Computed values

| Formula | Space group | System | Theory | Result |
|---|---|---|---|---|
| PtCl₃I | No. 12 | +2.4% (001) biaxial strain, out-of-plane dimension fixed | PET-MAD-S 1.6+D3(BJ) (machine-learned potential) | lowest zone-center optical phonon frequency (negative if imaginary) 50.57 cm-1 |
| LaSc₂Al₃N₆ | No. 156 | - | DFT (r2SCAN) | volume 10.7 Å3/atom |